Simulation summary

gas-phase DI process e⁻ + Mo(C2H4)(CO)4 → 2e⁻ + Mo(C2H4)(CO)3⁺ + CO by B2GP-PLYP-D3(BJ)//ωB97X-D3(BJ) (remark: not checked against measurements) => thermochemical threshold energy at 0 K 9.43 eV
the gas-phase dissociative electron attachment e⁻ + Cu(CO)3 → Cu(CO)2⁻ + CO by PBE0-D3(BJ)//ωB97X-D3(BJ) (remark: not checked against measurements) => thermochemical threshold energy at 0 K 0.03 eV
the gas-phase dissociative electron attachment e⁻ + RuS2 → RuS + S⁻ by PBE0-D3(BJ)//ωB97X-D3(BJ) (remark: not checked against measurements; a ground state's spin is unsure) => thermochemical threshold energy at 0 K 1.47 eV
electron-induced dipolar dissociation of gaseous PHF into F⁻ and PH⁺ by PBE0-D3(BJ)//ωB97X-D3(BJ) (remark: not checked against measurements) => thermochemical threshold energy at 0 K 11.64 eV
the gas-phase dissociative electron attachment e⁻ + SnH3(NCO) → SnH2(NCO)⁻ + H by CCSD(T)//ωB97X-D3(BJ) (remark: not checked against measurements) => thermochemical threshold energy at 0 K 0.44 eV
the gas-phase dissociative electron attachment e⁻ + Sn(CH2Ph)Cl3 → Sn(CH2Ph)Cl2⁻ + Cl by B2GP-PLYP-D3(BJ)//ωB97X-D3(BJ) (remark: not checked against measurements) => thermochemical threshold energy at 0 K 0.31 eV
gas-phase ion-pair formation e⁻ + InMe2F → InMeF⁺ + CH3⁻ + e⁻ by B2GP-PLYP-D3(BJ)//ωB97X-D3(BJ) (remark: not checked against measurements) => thermochemical threshold energy at 0 K 9.82 eV
loss of Cl⁻ from GeHFCl on gas-phase electron attachment to leave neutral GeHF by r²SCAN-D4//ωB97X-D3(BJ) (remark: not checked against measurements) => thermochemical threshold energy at 0 K -0.76 eV
the gas-phase ion-pair formation e⁻ + GeMe2(NH2)2 → GeMe2(NH2)⁺ + NH2⁻ + e⁻ by r²SCAN-D4//ωB97X-D3(BJ) (remark: not checked against measurements) => thermochemical threshold energy at 0 K 8.97 eV
electron-induced dipolar dissociation of gaseous GeBrI into I⁻ and GeBr⁺ by B2GP-PLYP-D3(BJ)//ωB97X-D3(BJ) (remark: not checked against measurements) => thermochemical threshold energy at 0 K 7.11 eV
gas-phase dissociative ionization e⁻ + VCl3(OEt) → VCl2(OEt) + Cl⁺ + 2 e⁻ by B2GP-PLYP-D3(BJ)//ωB97X-D3(BJ) (remark: not checked against measurements) => thermochemical threshold energy at 0 K 16.29 eV
the gas-phase dissociative electron attachment e⁻ + GeH2(OMe) → GeH(OMe) + H⁻ by r²SCAN-D4//ωB97X-D3(BJ) (remark: not checked against measurements) => thermochemical threshold energy at 0 K 1.21 eV
loss of Br⁻ from InHBr on gas-phase electron attachment to leave neutral InH by ωB97M-V//ωB97X-D3(BJ) (remark: not checked against measurements) => thermochemical threshold energy at 0 K -1.09 eV
gas-phase dissociative ionization e⁻ + ZrCl3(NMe2) → ZrCl3⁺ + NMe2 + 2 e⁻ by ωB97M-V//ωB97X-D3(BJ) (remark: not checked against measurements) => thermochemical threshold energy at 0 K 11.71 eV
the gas-phase dissociative electron attachment e⁻ + InHI2 → InI2 + H⁻ by CCSD(T)//ωB97X-D3(BJ) (remark: not checked against measurements) => thermochemical threshold energy at 0 K 1.97 eV
gas-phase dissociative ionization e⁻ + C6H5Br → C6H4Br (SMILES Brc1[c]cccc1) + H⁺ + 2 e⁻, parent molecule: bromobenzene by PBE0-D3(BJ)//ωB97X-D3(BJ) => thermochemical threshold energy at 0 K 18.35 eV